formula; space group; functional; density of states within about 0.2 eV of the Fermi level [states/eV per atom]; mean Fermi velocity [10⁵ m/s]
MoP; #194; WC; 0.425; 5.911